Simulation summary

We ran r2SCAN on Ca6Ag5Al in Immm and found that its mean atomic volume is 25 Å3/atom. When TiMnFeGa in F-43m, No. 216 is calculated with r2SCAN, the L* is 75, the redness (a*) is 6, the b* value is 1 and the CIELAB chroma C* is 7. When BaCa2Au4 in Immm, No. 71 is calculated with r2SCAN, the reflectance at 450 nm is 44 %, the reflectance at 550 nm is 54 %, the reflectance at 633 nm is 49 % and the reflectance at 650 nm is 50 %. We ran r2SCAN on SrPd2AsP in I4/mmm, No. 139 and found that its nearest-neighbour Pd–P distance is 2.42 angstrom, its nearest-neighbour Pd–As distance is 2.57 angstrom and its nearest-neighbour Sr–P distance is 3.29 angstrom. We ran HSE06 on YbHgPb in P6_3/mmc, No. 194 and found that its theoretical E_g is 0.0 eV. When Gd2Te4O11 in C2/c, No. 15 is calculated with r2SCAN, the elastic modulus c46 is -12.1 GPa. When Ba2CoRuO6 in C2/m is calculated with r2SCAN+U, the mean net atomic charge of Ba from Bader analysis is 1.62 e, the mean net atomic charge of Co from Bader analysis is 1.58 e, the mean net atomic charge of Ru from Bader analysis is 2.03 e and the mean net atomic charge of O from Bader analysis is -1.14 e. We ran r2SCAN on V4ReRu in P4/mmm, No. 123 and found that its theoretical band gap with SOC is 0.00 eV. When Na2CaGe in Pmmn is calculated with r2SCAN with spin–orbit coupling, the spin splitting of the valence band is 0.00 meV, the k-linear spin-splitting coefficient of the valence band is 0.00 eV Å, the spin splitting of the conduction band is 0.00 meV and the SOC-induced spin-splitting parameter α (conduction band) is 0.00 eV Å. When Cd3PI2Cl in Pm, No. 6 is calculated with r2SCAN+rVV10, the mean net atomic charge of Cd from Bader analysis is 0.78 e, the mean net atomic charge of P from Bader analysis is -0.81 e, the mean net atomic charge of I from Bader analysis is -0.44 e and the mean net atomic charge of Cl from Bader analysis is -0.65 e. We ran r2SCAN on CsNaPuF6 in P-31c and found that its mean atomic volume is 22 Å3/atom. When Ba3YbInS6 in R-3c is calculated with r2SCAN+rVV10, the Ba 5p PDOS per atom integrated over occupied states is 6.0, the normalized first moment of the occupied Ba 5p projected density of states about the VBM is -11.81 eV, the Yb 5d PDOS per atom integrated over occupied states is 2.0, the Yb 4f PDOS per atom integrated over occupied states is 13.3, the normalized first moment of the occupied Yb 4f projected density of states about the VBM is -1.62 eV and the In 5s PDOS per atom integrated over occupied states is 0.8. We ran r2SCAN+U+rVV10 shifted to the HSE06 gap on CoCrCl6 in C2, No. 5 and found that its long-wavelength index of refraction is 2.08, its electronic part of the relative permittivity (ε_el) is 4.34, its index of refraction n for 589 nm light is 2.18, its static electronic birefringence is 0.109, its optical anisotropy Δn (589 nm) is 0.136 and its constringence is 14. When C9H16ClNO5 in P-1 is calculated with r2SCAN+rVV10, the mean C Bader volume is 9.1 Å³, the mean H Bader volume is 3.8 Å³, the mean O Bader volume is 18.0 Å³, the mean N Bader volume is 11.9 Å³ and the mean Cl Bader volume is 32.0 Å³. We ran r2SCAN on Au5Sn4Sb in R-3m, No. 166 and found that its shear elastic modulus is 14.2 GPa, its elastic modulus (E) is 40.4 GPa, its Poisson ratio is 0.42, its ρ is 11.4 g/cm^3, its hydrostatic bulk modulus is 83.3 GPa and its universal elastic anisotropy (A_U) is 24. When Ca4Pt3Cu in Pmm2, No. 25 is calculated with r2SCAN, the reflectance at 450 nm is 49 %, the reflectance at 550 nm is 46 %, the reflectance at 633 nm is 49 % and the reflectance at 650 nm is 49 %. We ran r2SCAN on LaAgGa in P-6m2, No. 187 and found that its unscreened Drude plasma energy is 2.64 eV, its smallest principal Drude plasma energy ħω_p is 2.48 eV, its energy of the lowest plasmon mode is 12.08 eV, its −ε_1/ε_2 at 633 nm is 0.20, its solar-weighted absorptance of an optically thick sample is 43 % and its luminous transmittance T_lum for a 10 nm thin film is 25 %. We ran r2SCAN on Sc5Ge4 in Pnma and found that its mean net atomic charge of Sc from Bader analysis is 1.51 e and its mean net atomic charge of Ge from Bader analysis is -1.89 e. We ran r2SCAN on Sc2ZrRh in Imm2, No. 44 and found that its ρλ figure of merit along the worst transport axis is 18.2 ×10⁻¹⁶ Ω m². When BiCr2TaO8 in Cmmm, No. 65 is calculated with r2SCAN+U, the mean net atomic charge of Bi from Bader analysis is 2.60 e, the mean net atomic charge of Cr from Bader analysis is 1.95 e, the mean net atomic charge of Ta from Bader analysis is 3.06 e and the mean net atomic charge of O from Bader analysis is -1.19 e. When FeRhAl2 in P4/mmm, No. 123 is calculated with r2SCAN, the unscreened Drude plasma energy is 2.97 eV, the smallest principal Drude plasma energy ħω_p is 2.77 eV, the energy of the lowest plasmon mode is 19.50 eV, the −ε_1/ε_2 at 633 nm is 0.14, the solar-weighted absorptance of an optically thick sample is 46 % and the luminous transmittance T_lum for a 10 nm thin film is 29 %. We ran r2SCAN+rVV10 on C26H31NO4 in P1, No. 1 and found that its hole effective mass along [100] is 25 mₑ. We ran r2SCAN on Sc3Fe2Ge4 in P-1, No. 2 and found that its Sc 3d PDOS per atom integrated over occupied states is 1.9, its E_F-referenced center of mass of the occupied Sc 3d partial DOS is -2.08 eV, its Fe 3d PDOS per atom integrated over occupied states is 6.8, its E_F-referenced center of mass of the occupied Fe 3d partial DOS is -2.65 eV, its Ge 4s PDOS per atom integrated over occupied states is 1.4 and its E_F-referenced center of mass of the occupied Ge 4s partial DOS is -9.13 eV. When LaNiBC in P4/nmm, No. 129 is calculated with r2SCAN, the B 2p PDOS per atom integrated over occupied states is 2.6, the E_F-referenced center of mass of the occupied B 2p partial DOS is -4.21 eV, the C 2p PDOS per atom integrated over occupied states is 3.3 and the E_F-referenced center of mass of the occupied C 2p partial DOS is -2.47 eV. We ran r2SCAN on La8CoRh2Ir in P2/m and found that its density of states at the Fermi energy is 0.81 per eV per atom. We ran r2SCAN+rVV10 on Ca3Sb2Te2S4 in R-3m, No. 166 and found that its mean net atomic charge of Ca from Bader analysis is 1.52 e, its mean net atomic charge of Sb from Bader analysis is 0.84 e, its mean net atomic charge of Te from Bader analysis is -0.38 e and its mean net atomic charge of S from Bader analysis is -1.37 e. We ran r2SCAN on Y2Mg3Au4 in P-3m1, No. 164 and found that its optical dielectric constant (real part, 633 nm) is -11 and its imaginary part of the dielectric constant at a wavelength of 633 nm is 13. When Li3Ag3CuF8 in C2/m, No. 12 is calculated with r2SCAN+U, the magnetic polarization J is 0.066 T. When ScNb2Ge2 in P4/mbm, No. 127 is calculated with r2SCAN, the optical dielectric constant (real part, 633 nm) is 6.5 and the imaginary part of the dielectric constant at a wavelength of 633 nm is 23. We ran r2SCAN on Lu3Tl5 in Cmcm, No. 63 and found that its reflectance at 450 nm is 60 %, its reflectance at 550 nm is 63 %, its reflectance at 633 nm is 66 % and its reflectance at 650 nm is 67 %. We ran r2SCAN on ScZr2Ag in Cm, No. 8 and found that its L* is 81, its redness (a*) is 1, its b* value is 2 and its CIELAB chroma C* is 2. We ran r2SCAN on Ca3Rh2Zn3 in Cmcm, No. 63 and found that its ρλ figure of merit along the worst transport axis is 36.5 ×10⁻¹⁶ Ω m².